{"compound": "LiSrOF", "space_group": "Pnma", "method": "HSE06", "calculated minimum vertical gap between the valence and conduction bands [eV]": 5.68}
{"compound": "Ni13Si3", "space_group": "Im-3m, No. 229", "method": "r2SCAN", "modulus of rigidity (G) [GPa]": 103, "tensile modulus [GPa]": 269}
{"compound": "Sr2Zr3N5", "space_group": "P63/mmc, No. 194", "method": "r2SCAN", "modulus of rigidity (G) [GPa]": 104, "tensile modulus [GPa]": 260}
{"compound": "Ti5Nb4Pt6B18", "space_group": "R-3m, No. 166", "method": "r2SCAN", "E_f [eV per atom]": -0.79}